Calculated properties

Crystal  System  Method  Remark  Initial-state adsorption energy ΔE_ads (negative if energetically favourable) [eV]  Energy of the separated products relative to the separated reactants [eV]  ΔE_rxn from separated reactants to products still adsorbed on the surface [eV]  Volatile by-product desorption energy [eV]
(101) face of α-cristobalite (SiO2) bearing 4.9 single silanols (≡Si–OH) per square nanometre  reaction O-SnMe3* + H2O → O-SnMe2(OH)* + CH4 (co-reactant's ligand exchange; following O-H* + SnMe4 → O-SnMe3* + CH4; the grafted Sn is bonded to one O of the surface), computational cell spanning 1.63 nm^2  RPBE//r2SCAN+rVV10  not checked against measurements  -0.29  -0.86  -0.80  -0.06